DFT results

## Cr [Pm$\bar{3}$n, cubic], magnesium substitutional (14-fold site), 1 in 32
HSEsol results
electronic density of states near the Fermi level (within about 0.4 eV): 0.468 states/eV per atom

## Sn$_3$Zn$_3$Ta$_2$ZrMg$_3$ [P$\bar{1}$, triclinic]
GGA-PBEsol results
electronic density of states near the Fermi level (within about 0.4 eV): 0.530 states/eV per atom
shear modulus (VRH average): 52.16 GPa
Hill-averaged Young's modulus: 132.6 GPa
highest zone-center phonon frequency of the computed cell: 319.9 cm^-1
energy relative to the composition-weighted average of MgZrZnSn and MgTaZnSn in their Pmmm forms: -0.804 meV per atom
VRH Poisson's ratio: 0.271

## Pd$_2$FeO$_6$, platinum substitutional on palladium in a sheet, 1 in 8
HSE results
remark: doubtful: the result may owe much to the strain of another method's geometry
electronic density of states near the Fermi level (within about 0.4 eV): 0.006 states/eV per atom
net spin magnetisation per cell: 8 μ_B
largest local magnetic moment (spin contribution): 3.003 μ_B

## PtNi$_5$PdGe$_4$ [P3m1, trigonal], neutral platinum on the germanium site (7-fold site), 33-atom cell
BEEF-vdW results
electronic density of states near the Fermi level (within about 0.4 eV): 0.611 states/eV per atom

## Ir$_2$Mo [Pnma, orthorhombic]
r²SCAN results
electronic density of states near the Fermi level (within about 0.4 eV): 0.499 states/eV per atom

## Hf2Pt9Sb [P4/mmm]
HSE results
electronic density of states near the Fermi level (within about 0.4 eV): 0.264 states/eV per atom

## In$_3$Te$_4$ [R$\bar{3}$m, rhombohedral]
r²SCAN+rVV10 results
electronic density of states near the Fermi level (within about 0.4 eV): 0.204 states/eV per atom

## W3Mo3Ni2 [P4mm], neutral Ni vacancy (next to 8 Mo and 4 W), 32-atom cell
BLYP results
electronic density of states near the Fermi level (within about 0.4 eV): 0.885 states/eV per atom